With GGA-PBEsol, we obtain for Au on Ir's site at the 1/2⟨110⟩ 60° dislocation in Ir (space group Fm-3m) (Burgers vector 1/2⟨110⟩, line along ⟨110⟩, glide plane (111), one defect per 8.1 Å of line) an Au nearest-neighbour distance at the dislocation core of 2.67 Å, a Löwdin charge on Au at the dislocation core of 0.48 e, a core-centre distance of the minimum-energy site of 4.2 Å and an excess Voronoi volume of its most stable site in the clean dislocation core of 8.2 %.